Computed values

Crystal; Case; Method; Remark; VBM depth below vacuum [eV]
GeSSe; freestanding sheet; HSE06; doubtful; 6.53
Sb4S3SeTe2; freestanding sheet, -2.4% in-plane uniaxial strain perpendicular to the shortest lattice vector; HSE06@PBE; doubtful; 5.38
ordered SnS1.5Se0.5; freestanding sheet; LDA; -; 6.30
GeSe; freestanding sheet, +3% in-plane biaxial strain; PBEsol; -; 4.75
PbBi2Te4; freestanding sheet; HSE06@PBE; -; 5.46
SnGeSb4Se8; freestanding sheet; LDA; doubtful; 5.66
Hf3TiSSe7; freestanding sheet, +4% in-plane biaxial strain; PBE; -; 5.95
SbVC2; freestanding sheet, -1.2% in-plane biaxial strain; HSE06; doubtful; 6.38
WMo3SSe7; freestanding sheet; PBE+SOC; doubtful; 5.30
HfZrS2Se2; freestanding sheet; PBE; -; 5.84
CuAlI4; sheet; PBE; -; 4.77
ordered W0.5Mo0.5Se2; freestanding sheet; LDA; -; 5.48
WMoTe4; sheet; LDA; -; 5.06
SnS2; freestanding sheet; PBEsol; -; 6.82
BiSbS3; freestanding sheet; HSE06; -; 6.38
ScTeCl; freestanding sheet, uniaxial Δa/a0 = +2% at fixed transverse dimensions, with a the shortest lattice vector; LDA; -; 6.99